{"formula": "h-BN", "case": "B-site Mg neighboring B-site C (Mg_B–C_B), at the measured lattice, charge +1, spin 1/2, about C1 symmetry, nucleus: B with 3 N at 1.43 to 1.46 Å, 1.43 Å from the atom with the most spin", "xc": "DD-PBE0 on HSE06 geometries", "¹¹B Fermi contact term A_iso [MHz]": -9.02, "dipolar hyperfine coupling T of ¹¹B (A∥ = a_iso + 2T) [MHz]": 5.31, "CQ(¹¹B) [MHz]": 3.64, "net spin within the atom's Voronoi cell [electrons]": 0.009}